DFT-HSE06 gives P42/nmc HfO$_{2}$ containing 3.12 cation% La, 3.12 cation% Y and compensating vacancies on 1.56% of O sites (fully relaxed, single Hf$_{30}$LaYO$_{63}$ SQS) (remark: not checked against measurements; the tetragonal cell is distorted, and is tetragonal only on average) an average high-frequency dielectric constant ε$_{∞}$ of 4.39. DFT-PBEsol predicts that tetragonal (P42/nmc) Hf0.5Zr0.5O2 with Y on 3.12% of the cation sites and F on 1.56% of the anion sites (stress-free, one quasi-random Zr16Hf15YO63F cell) (remark: not checked against measurements) has an average high-frequency dielectric constant ε$_{∞}$ of 5.32. DFT-PBEsol gives t-phase Hf$_{0.5}$Zr$_{0.5}$O$_{2}$ (P42/nmc) anion-doped with Se on 6.25% of the anion sublattice (fully relaxed, single Hf$_{16}$Zr$_{16}$O$_{60}$Se$_{4}$ SQS) (remark: not checked against measurements; the tetragonal cell is distorted, and is tetragonal only on average) an average high-frequency dielectric constant ε$_{∞}$ of 5.96. DFT-PBEsol gives Mg/Nb co-substituted Pca2₁ HfO$_{2}$ (Mg on 6.25% of cation sites, Nb on 12.5% of cation sites) (fully relaxed, single Hf$_{26}$Nb$_{4}$Mg$_{2}$O$_{64}$ SQS) (remark: not checked against measurements) an average high-frequency dielectric constant ε$_{∞}$ of 5.32. r2SCAN+rVV10 gives tetragonal (P42/nmc) HfO2 with La on 6.25% of the cation sites and compensating vacancies on 1.56% of the O sites, with the dopants filling adjacent cation planes in turn, normal to the polar phase's b axis (stress-free, Hf30La2O63 cell) (remark: not checked against measurements; the tetragonal cell is distorted, and is tetragonal only on average) an average high-frequency dielectric constant ε$_{∞}$ of 4.72. DFT (LDA) predicts that tetragonal (P42/nmc) ZrO2 with V on 3.12% of the cation sites and N on 1.56% of the anion sites (stress-free, one quasi-random Zr31VO63N cell) (remark: not checked against measurements) has an average high-frequency dielectric constant ε$_{∞}$ of 5.72. DFT-r2SCAN gives Si-doped t-Hf$_{0.25}$Zr$_{0.75}$O$_{2}$ (P42/nmc, 3.12% Si on cation sites) (fully relaxed, single Zr$_{24}$Hf$_{7}$SiO$_{64}$ SQS) (remark: not checked against measurements; the tetragonal cell is distorted, and is tetragonal only on average) an average high-frequency dielectric constant ε$_{∞}$ of 4.92. DFT-PBEsol predicts that La/W co-doped tetragonal HfO$_{2}$ (P42/nmc) with 6.25% La and 3.12% W on the cation sites (fully relaxed, single Hf$_{29}$La$_{2}$WO$_{64}$ SQS) (remark: not checked against measurements; the tetragonal cell is distorted, and is tetragonal only on average) has an average high-frequency dielectric constant ε$_{∞}$ of 5.20. DFT-HSE06 gives Sr-doped t-Hf$_{0.5}$Zr$_{0.5}$O$_{2}$ (P42/nmc) with 3.12% cation substitution, 1.56% charge-compensating and 3.12% uncompensated O vacancies per O site (fully relaxed, single Zr$_{16}$Hf$_{15}$SrO$_{61}$ SQS) (remark: not checked against measurements; the tetragonal cell is distorted, and is tetragonal only on average) an average high-frequency dielectric constant ε$_{∞}$ of 4.88. r2SCAN+rVV10 predicts that P21/c HfO$_{2}$ with 3.12% of the cations replaced by Mg and 3.12% by W (fully relaxed, single Hf$_{30}$MgWO$_{64}$ SQS) (remark: not checked against measurements) has an average high-frequency dielectric constant ε$_{∞}$ of 4.63. DFT (LDA) gives tetragonal P42/nmc Hf$_{0.5}$Zr$_{0.5}$O$_{2}$ with Mg substituting 6.25% of the cation sites and charge-compensating vacancies on 3.12% of the O sites (ε$_{xx}$ = ε$_{yy}$ = -2% referred to the polar phase's (111) plane, this phase's own lowest-energy orientation, one SQS realization, Hf$_{15}$Zr$_{15}$Mg$_{2}$O$_{62}$) (remark: not checked against measurements; the tetragonal cell is distorted, and is tetragonal only on average) an average high-frequency dielectric constant ε$_{∞}$ of 5.18.